CaCo3P2 (C2/m) | DFT (r2SCAN) | electrons per atom (filled shells, Co 3d): 8.0 | band centre from the Fermi level (filled shells, Co 3d): -2.16 eV | electrons per atom (filled shells, P 3p): 4.0 | band centre from the Fermi level (filled shells, P 3p): -4.85 eV
orthorhombic KAlB4H16 (No. 70) | DFT (r2SCAN) | electrons per atom (filled shells, H 1s): 1.0 | band centre from the valence band top (filled shells, H 1s): -2.30 eV
orthorhombic Pt5MnMg6 (No. 71) | DFT (r2SCAN) | electrons per atom (filled shells, Mn 3d): 5.6 | band centre from the Fermi level (filled shells, Mn 3d): -3.41 eV | electrons per atom (filled shells, Pt 5d): 9.4 | band centre from the Fermi level (filled shells, Pt 5d): -3.38 eV
Bi2InO4Cl (P4/mmm) | DFT (r2SCAN) | electrons per atom (filled shells, Bi 6s): 1.7 | band centre from the valence band top (filled shells, Bi 6s): -8.36 eV | electrons per atom (filled shells, Bi 6p): 1.4 | band centre from the valence band top (filled shells, Bi 6p): -3.45 eV | electrons per atom (filled shells, In 5s): 0.6 | band centre from the valence band top (filled shells, In 5s): -5.04 eV
anhydrous carnotite (VUKO6) | DFT (r2SCAN) | electrons per atom (filled shells, V 3d): 2.9 | band centre from the valence band top (filled shells, V 3d): -3.30 eV | electrons per atom (filled shells, O 2p): 4.6 | band centre from the valence band top (filled shells, O 2p): -2.23 eV
Ni5SnS (P4/mmm) | DFT (r2SCAN) | electrons per atom (filled shells, S 3p): 4.6 | band centre from the Fermi level (filled shells, S 3p): -7.27 eV
triclinic AgH2As3O9 (No. 2) | DFT (r2SCAN) | electrons per atom (filled shells, As 4p): 1.2 | band centre from the valence band top (filled shells, As 4p): -6.92 eV | electrons per atom (filled shells, O 2p): 4.8 | band centre from the valence band top (filled shells, O 2p): -4.37 eV
orthorhombic K3FrTe2 (No. 26) | r²SCAN+rVV10 | electrons per atom (filled shells, K 3p): 6.0 | band centre from the valence band top (filled shells, K 3p): -13.73 eV | electrons per atom (filled shells, Te 5s): 1.8 | band centre from the valence band top (filled shells, Te 5s): -8.95 eV | electrons per atom (filled shells, Te 5p): 5.3 | band centre from the valence band top (filled shells, Te 5p): -0.40 eV
tetragonal NH4AlI4 (No. 88) | r²SCAN+rVV10 | electrons per atom (filled shells, N 2p): 4.2 | band centre from the valence band top (filled shells, N 2p): -8.91 eV | electrons per atom (filled shells, H 1s): 0.5 | band centre from the valence band top (filled shells, H 1s): -8.91 eV | electrons per atom (filled shells, Al 3p): 1.7 | band centre from the valence band top (filled shells, Al 3p): -5.26 eV
orthorhombic AlAg2Ca (No. 62) | DFT (r2SCAN) | electrons per atom (filled shells, Ag 4d): 9.8 | band centre from the Fermi level (filled shells, Ag 4d): -5.33 eV | electrons per atom (filled shells, Al 3p): 3.0 | band centre from the Fermi level (filled shells, Al 3p): -2.41 eV
triclinic C15H10Cl2O (No. 2) | r²SCAN+rVV10 | electrons per atom (filled shells, Cl 3p): 5.1 | band centre from the valence band top (filled shells, Cl 3p): -3.11 eV
orthorhombic Ni7Nd2P4 (No. 31) | DFT (r2SCAN) | electrons per atom (filled shells, Nd 5d): 2.5 | band centre from the Fermi level (filled shells, Nd 5d): -3.24 eV | electrons per atom (filled shells, Ni 3d): 8.9 | band centre from the Fermi level (filled shells, Ni 3d): -2.26 eV | electrons per atom (filled shells, P 3p): 3.8 | band centre from the Fermi level (filled shells, P 3p): -4.93 eV
Sc3InCN (P-3m1) | DFT (r2SCAN) | electrons per atom (filled shells, C 2p): 3.4 | band centre from the Fermi level (filled shells, C 2p): -1.33 eV | electrons per atom (filled shells, N 2p): 4.3 | band centre from the Fermi level (filled shells, N 2p): -3.97 eV
orthorhombic RhZr6S2 (No. 58) | DFT (r2SCAN) | electrons per atom (filled shells, Zr 4d): 3.1 | band centre from the Fermi level (filled shells, Zr 4d): -1.96 eV | electrons per atom (filled shells, Rh 4d): 8.2 | band centre from the Fermi level (filled shells, Rh 4d): -3.28 eV | electrons per atom (filled shells, S 3p): 4.5 | band centre from the Fermi level (filled shells, S 3p): -5.75 eV
monoclinic ZnLa2Se4 (No. 11) | r²SCAN+rVV10 | electrons per atom (filled shells, La 5d): 1.7 | electrons per atom (filled shells, La 4f): 0.2 | band centre from the valence band top (filled shells, La 4f): -1.78 eV | electrons per atom (filled shells, Zn 3d): 10 | band centre from the valence band top (filled shells, Zn 3d): -7.02 eV | electrons per atom (filled shells, Se 4p): 4.7
tetragonal Gd2O2BrCl (No. 99) | r²SCAN+rVV10 | electrons per atom (filled shells, Br 4p): 5.4 | band centre from the valence band top (filled shells, Br 4p): -1.57 eV | electrons per atom (filled shells, Cl 3p): 5.5 | band centre from the valence band top (filled shells, Cl 3p): -1.96 eV